Computed values

Ga2Al5As5Sb2 (R3m)
functional: vdW-DF-cx
direction-averaged hole mass m_h (harmonic mean): 0.176 m_0

NaAgCdGeO4 (I-4)
functional: PBEsol
direction-averaged hole mass m_h (harmonic mean): 3.143 m_0
Hill-averaged shear modulus G_H: 16.06 GPa
E_VRH: 45.34 GPa
C11: 104.0 GPa
C12: 88.65 GPa

Pb2H2O2ClBr (P3m1)
functional: PBEsol
direction-averaged hole mass m_h (harmonic mean): 1.732 m_0
Hill-averaged shear modulus G_H: 12.23 GPa
E_VRH: 33.45 GPa
C11: 57.63 GPa
C12: 36.52 GPa

BaPbSSe (R3m)
functional: r2SCAN
direction-averaged hole mass m_h (harmonic mean): 0.434 m_0

BeAl2TeSe3 (P1)
functional: r2SCAN+rVV10
remark: doubtful
direction-averaged hole mass m_h (harmonic mean): 0.765 m_0

InGa5Al2As8 (R3m)
functional: r2SCAN
direction-averaged hole mass m_h (harmonic mean): 0.222 m_0

Sr3SSe2 (P-3m1)
functional: PBEsol
direction-averaged hole mass m_h (harmonic mean): 0.464 m_0
Hill-averaged shear modulus G_H: 30.87 GPa
E_VRH: 76.22 GPa
C11: 86.56 GPa
C12: 24.49 GPa

InGa3Se4I4 (P1)
functional: HSE06+D3(BJ)
direction-averaged hole mass m_h (harmonic mean): 0.542 m_0
Hill-averaged shear modulus G_H: 10.32 GPa
E_VRH: 26.06 GPa
highest zone-center phonon frequency of the computed cell: 282.1 cm-1
mixing enthalpy with respect to C2/m GaSeI and C2/m InSeI: 4.271 meV/atom
ν_H: 0.263

La2OTeS (Ima2)
functional: r2SCAN+D3(BJ)
direction-averaged hole mass m_h (harmonic mean): 0.557 m_0

Ca3TaN3 (Cmcm)
functional: PBEsol
direction-averaged hole mass m_h (harmonic mean): 0.444 m_0
Hill-averaged shear modulus G_H: 47.28 GPa
E_VRH: 120.0 GPa
ν_H: 0.269
aggregate compressional wave velocity V_P: 5.540 km s⁻¹

CsKSe (P4/nmm)
functional: PBEsol
direction-averaged hole mass m_h (harmonic mean): 1.455 m_0
Hill-averaged shear modulus G_H: 7.06 GPa
E_VRH: 18.49 GPa
C11: 27.00 GPa
C12: 6.35 GPa

CaPbCdO2Br2 (Cm)
functional: r2SCAN
remark: doubtful
direction-averaged hole mass m_h (harmonic mean): 1.675 m_0

Rb2PdF3Br (Amm2)
functional: r2SCAN
remark: doubtful
direction-averaged hole mass m_h (harmonic mean): 2.391 m_0

FrRbLuInI6 (F-43m)
functional: HLE16
direction-averaged hole mass m_h (harmonic mean): 0.591 m_0

NaAuPbTe2 (P2/c)
functional: N12
direction-averaged hole mass m_h (harmonic mean): 0.486 m_0

NaLiCdSnTe4 (I-4)
functional: rVV10
direction-averaged hole mass m_h (harmonic mean): 0.350 m_0